Computed values

hexagonal tantalum zirconium nitride Ta<sub>2</sub>ZrN<sub>3</sub> (space group P-62c, no. 190) by r2SCAN → formation enthalpy -1.48 eV atom⁻¹
CsKAgSb (space group Ama2) by HSE06 → formation enthalpy -0.44 eV atom⁻¹
PbSi4C5 (space group R3m) by r2SCAN → formation enthalpy 0.17 eV atom⁻¹
hexagonal cerium palladium arsenide CePdAs (space group P6<sub>3</sub>/mmc, no. 194) by PBEsol → formation enthalpy -1.09 eV atom⁻¹
tetragonal silver bismuth telluride Ag<sub>3</sub>BiTe<sub>4</sub> (space group I-42m, no. 121) by HSE06 → formation enthalpy -0.08 eV atom⁻¹
rhombohedral Al<sub>6</sub>GaN<sub>4</sub>As<sub>3</sub> (space group R3m, no. 160) by PBEsol → formation enthalpy -0.52 eV atom⁻¹
cubic intermetallic PdNiIn<sub>2</sub> (space group Fm-3m, no. 225) by PET-OMat-S (machine-learned potential) → formation enthalpy -0.27 eV atom⁻¹
trigonal gadolinium scandium indium nitride GdSc<sub>3</sub>In<sub>2</sub>N<sub>6</sub> (space group P3m1, no. 156) by r2SCAN → formation enthalpy -1.36 eV atom⁻¹